formula	symmetry	system	functional	remark	result
diamond(111), with one H on each top C atom	-	band of the symmetric N-C stretch of CH3 bonded to N (mixed with the motion of the slab's own bonds; 4 modes per cell) at the reacting site after the step C-H* + Hf(NMe2)4 → C-Hf(NMe2)3* + HNMe2, 0.9 nm² cell	r²SCAN+rVV10	the product may have lower forms; less sure, as it couples to atoms that were held	intensity-weighted average harmonic wavenumber 966 cm⁻¹; harmonic wavenumber with deuterium substituted for hydrogen 852 cm⁻¹
Q³ α-cristobalite SiO2(101) surface (4.9 SiOH nm⁻²)	-	band of the bend of OH bonded to Si (mixed with the Si-O stretch of OH bonded to Si; one mode per cell) at the reacting site after the step O-MoCl3(OH)* + H2O → O-MoCl2(OH)2* + HCl (earlier: MoCl5 binds at O-H and loses Cl as HCl, then H2O replaces the grafted group's Cl with OH, releasing HCl), supercell cross-section 1.6 nm²	rev-vdW-DF2	such values missed their lab check in r2SCAN+rVV10; the product may have lower forms	band position (harmonic approximation) 993 cm⁻¹
clean (0001) surface of ruthenium	-	gain peak (mostly the C-C stretch of CH bonded to two C and Ru) in the infrared difference spectrum (after less before, reacting groups only, field normal to the surface, 20 cm-1 line width) of the step RuCp2 → Ru(C5H5)* + C5H5*, supercell cross-section 1.0 nm²	r²SCAN+rVV10	such values missed their lab check in r2SCAN+rVV10; the product may have lower forms	band position (harmonic approximation) 1127 cm⁻¹
β-Si3N4(0001) with 6.0 NH2/nm² and 6.0 NH/nm²	-	band of the bend of NH bonded to two Si (mixed with the bend of CH bonded to two C and Ru; 2 modes per cell) at the reacting site after the step N-H* + Ru(EtCp)(dmpd) → N-Ru(EtCp)* + Hdmpd (dmpd = 2,4-dimethylpentadienyl), supercell cross-section 1.5 nm²	rev-vdW-DF2	such values missed their lab check in r2SCAN+rVV10; the product may have lower forms	intensity-weighted average harmonic wavenumber 1182 cm⁻¹
hydroxylated (-111)-oriented monoclinic HfO2 surface with 2.3 × 10¹⁴ terminal and 2.3 × 10¹⁴ bridging OH per cm²	-	band of the C-C stretch of CH3 bonded to C (mixed with the rock of CH3 bonded to C; the lower in wavenumber of 2 such; one mode per cell) at the reacting site after the step OH* + EtSH → SEt* + H2O, supercell cross-section 1.3 nm²	r²SCAN+rVV10	such values missed their lab check in r2SCAN+rVV10; the product may have lower forms	band position (harmonic approximation) 986 cm⁻¹; harmonic wavenumber with deuterium substituted for hydrogen 770 cm⁻¹
bare GaAs(110)	-	band of the symmetric Si-C stretch of CH3 bonded to Si (one mode per cell) at the reacting site after the step SiMe3(NMe2) → SiMe3* + NMe2*, supercell cross-section 1.4 nm²	r²SCAN+rVV10	the product may have lower forms	band position (harmonic approximation) 625 cm⁻¹; harmonic wavenumber with deuterium substituted for hydrogen 560 cm⁻¹
hydroxylated α-Al2O3(0001) (15.3 bridging OH/nm²)	-	band of the bend of OH bonded to two Al (the 2nd highest in wavenumber of 4 such; 2 modes per cell) at the reacting site after the step O-H* + MoF6 → O-MoF5* + HF, supercell cross-section 1.4 nm²	r²SCAN+rVV10	such values missed their lab check in r2SCAN+rVV10; the product may have lower forms	intensity-weighted average harmonic wavenumber 859 cm⁻¹
periclase (magnesium oxide)	-	O-site N adjacent to O-site N, charge +2, D2h symmetry, local vibrational mode: the highest of 2, mainly a stretch of N-N	r²SCAN	its lab check passed, but had no case like this	harmonic wavenumber ν̃ 1319 cm⁻¹; harmonic frequency with ¹⁵N substituted for ¹⁴N at both N atoms of the defect 1275 cm⁻¹
hexagonal La2O3	P-3m1	interstitial H next to interstitial O, charge +1, at a 6-fold site of O, C1 symmetry, local vibrational mode: the 3rd highest of 4, mainly a stretch of O-O	RPBE at r²SCAN's lattice	its lab check passed, but had no case like this	harmonic wavenumber ν̃ 869 cm⁻¹
4H-silicon carbide	-	Si-site Mg adjacent to C-site S, 4H polytype, charge +1, C3v symmetry, local vibrational mode: the 2nd highest of 2, mostly of atoms other than the defect's Mg, in a phonon gap	HSE06 at r²SCAN's lattice	its lab check passed, but had no case like this	ω_harm (96-site cell, 1 k-point) 650 cm⁻¹
cuprite cuprous oxide	-	Cu-site Na adjacent to a H interstitial defect, charge +1, C1 symmetry, local vibrational mode: the highest of 6, mainly a stretch of O-H	HSE06 at r²SCAN's lattice	the structure may be metastable in r2SCAN	harmonic wavenumber ν̃ 3551 cm⁻¹
Si(100)-(2×1), with one NH2 and one H on each dimer, and every NH2 on the same side of the row	-	band of the bend of SiH bonded to three Si (6 modes per cell) at the reacting site after the step N-H* + HfCl4 → N-HfCl3* + HCl, 1.2 nm² cell	rev-vdW-DF2	the product may have lower forms	intensity-weighted average harmonic wavenumber 595 cm⁻¹
amorphous InGaZnO4 with 6.9 OH per nm²	-	band of the rock of CH3 bonded to Al (the lower in wavenumber of 2 such; 2 modes per cell) at the reacting site after the step O-H* + AlMe3 → O-AlMe2* + CH4, 1.2 nm² cell	GGA-PBEsol	such values missed their lab check in r2SCAN+rVV10; one small patch, and a learned potential made the glass; the product may have lower forms	intensity-weighted average harmonic wavenumber 581 cm⁻¹
clean (111) surface of aluminum	-	band of the umbrella of CH3 bonded to Si (3 modes per cell) at the reacting site after the step SiMe3(NMe2) → SiMe3* + NMe2*, supercell cross-section 1.1 nm²	rev-vdW-DF2	such values missed their lab check in r2SCAN+rVV10; the product may have lower forms	intensity-weighted average harmonic wavenumber 1217 cm⁻¹
ZrO2(001) (monoclinic, hydroxylated, 7.5 bridging OH/nm²)	-	band of the bend of OH bonded to two Zr (the 2nd highest in wavenumber of 4 such; 4 modes per cell), supercell cross-section 1.1 nm²	GGA-PBEsol	such values missed their lab check in r2SCAN+rVV10	intensity-weighted average harmonic wavenumber 657 cm⁻¹
diamond-cubic Ge	Fd-3m	interstitial Li, at the measured lattice, charge +1, Td symmetry, local vibrational mode: the only one, 3-fold degenerate	HSE06	-	ω_harm (64-site cell, 1 k-point) 381 cm⁻¹
clean (110) surface of tungsten	-	band of the W-O stretch of O bonded to Mo and W (mixed with the Mo-O stretch of O bonded to Mo and W; one mode per cell) at the reacting site after the step MoOCl4 → MoOCl3* + Cl*, supercell cross-section 1.1 nm²	r²SCAN+rVV10	such values missed their lab check in r2SCAN+rVV10; the product may have lower forms	band position (harmonic approximation) 633 cm⁻¹
zinc blende aluminum arsenide	No. 216	As-site O, charge +1, C3v symmetry, local vibrational mode: the 3rd highest of 5, mostly of atoms other than the defect's O, degenerate, in a phonon gap	RPBE at r²SCAN's lattice	its lab check passed, but had no case like this; the structure may be metastable in r2SCAN	ω_harm (64-site cell, 1 k-point) 314 cm⁻¹
cubic Y2O3	Ia-3	Si on Y's site, charge +2, C1 but nearly C2 symmetry, local vibrational mode: the 2nd highest of 4	r²SCAN	its lab check passed, but had no case like this	harmonic wavenumber ν̃ 774 cm⁻¹; ω_harm (defect ²⁸Si → ³⁰Si) 765 cm⁻¹; harmonic vibrational frequency with ¹⁸O substituted for ¹⁶O at an O site 1.69 Å from the defect Si atom 771 cm⁻¹
α-gallium nitride	-	native N interstitial adjacent to a native N interstitial, charge +1, C1 symmetry, local vibrational mode: the 3rd highest of 7, shared by the defect's N and N	PBEsol at r²SCAN's lattice	-	harmonic wavenumber ν̃ 1095 cm⁻¹
α-quartz germanium dioxide	No. 152	Ge-site Si adjacent to Ge-site Y, charge -1, C1 symmetry, local vibrational mode: the 2nd highest of 7, in a phonon gap	PBEsol at r²SCAN's lattice	its lab check passed, but had no case like this; the structure may be metastable in r2SCAN	harmonic wavenumber ν̃ 667 cm⁻¹
NH2/H-terminated AlN(10-10) (one NH2 on each surface Al, one H on each surface N)	-	band of the wag of NH2 bonded to Al (mixed with the bend of NH bonded to Al and Mo; the lower in wavenumber of 2 such; one mode per cell) at the reacting site after the step N-H* + MoO2Cl2 → N-MoO2Cl* + HCl, supercell cross-section 0.9 nm²	rev-vdW-DF2	the product may have lower forms; less sure, as it couples to atoms that were held	band position (harmonic approximation) 580 cm⁻¹
zinc blende gallium phosphide	-	P-site S adjacent to a H interstitial defect, charge 0, C3v symmetry, local vibrational mode: the 2nd highest of 3 found about its light atoms, a bend or wag of H across its bond to Ga, 2-fold degenerate	RPBE at r²SCAN's lattice	-	ω_harm (64-site cell, 1 k-point) 780 cm⁻¹
zinc blende indium phosphide	-	P-site C adjacent to P-site Se, charge 0, Cs symmetry, local vibrational mode: the 3rd highest of 3, mainly a stretch of In-C	r²SCAN	-	harmonic wavenumber ν̃ 511 cm⁻¹; ω_harm (64-site cell, 1 k-point) 517 cm⁻¹; harmonic vibrational wavenumber after ¹²C → ¹³C isotopic substitution of the defect's C 492 cm⁻¹